First-principles data

AlInSb2 [P-4m2] was studied in DFT-LDA, where its direction-averaged hole mass mh (harmonic mean) equals 0.085 m_0 and its mixing enthalpy with respect to F-43m AlSb and F-43m InSb equals 7.158 meV atom⁻¹. KLaS2 [R-3m, No. 166] (at 4.5 GPa) was studied in rVV10, where its direction-averaged hole mass mh (harmonic mean) equals 0.718 m_0. Within mBJ, Sr2ZnP2 [I4/mmm, No. 139] is found to have a direction-averaged hole mass mh (harmonic mean) of 0.505 m_0. Within DFT-LDA, VCoSi [F-43m, No. 216] is found to have a direction-averaged hole mass mh (harmonic mean) of 0.628 m_0. KYSe2 [R-3m] was studied in WC, where its direction-averaged hole mass mh (harmonic mean) equals 0.418 m_0. ordered Ga0.5Al0.5N [R3m, No. 160] (-0.8% biaxial strain in the (0001) plane) was studied in DFT (r2SCAN), where its direction-averaged hole mass mh (harmonic mean) equals 0.522 m_0, its E(ε) − E(0) equals 2.358 meV atom⁻¹ and its direction-averaged in-plane stress σip (positive for tension) equals -4.116 GPa. wurtzite CdS (at 6 GPa) was studied in PBE+D3, where its direction-averaged hole mass mh (harmonic mean) equals 0.362 m_0. Measurements on CdS (P63mc) at ambient pressure find a hole mass of 0.8 m_e (density-of-states). Within PBE+D3(BJ), ordered Na0.75Li0.25Br [Pm-3m, No. 221] is found to have a direction-averaged hole mass mh (harmonic mean) of 0.943 m_0. zinc-blende AlP [F-43m, No. 216] was studied in r2SCAN+D4, where its direction-averaged hole mass mh (harmonic mean) equals 0.368 m_0. Within DFT-LDA, delafossite CuGaO2 [R-3m, No. 166] (+1.2% uniaxial strain along [0001]) (remark: doubtful) is found to have a direction-averaged hole mass mh (harmonic mean) of 0.958 m_0. Within DFT-LDA, TiSiC2 [P-4m2, No. 115] (remark: doubtful: the gap is so narrow that the bands may be inverted) is found to have a direction-averaged hole mass mh (harmonic mean) of 0.744 m_0. Nb3VFe4Sb4 [P-43m] was studied in DFT (PBEsol), where its direction-averaged hole mass mh (harmonic mean) equals 0.953 m_0, its polycrystalline shear modulus in the Voigt-Reuss-Hill approximation equals 78.00 GPa, its modulus of elasticity (Hill average) equals 204.7 GPa, its largest normal-mode wavenumber at the simulation cell's Brillouin-zone center equals 334.4 1/cm, its mixing enthalpy with respect to F-43m NbFeSb and F-43m VFeSb equals 10.03 meV atom⁻¹ and its Voigt-Reuss-Hill Poisson ratio ν_VRH equals 0.312.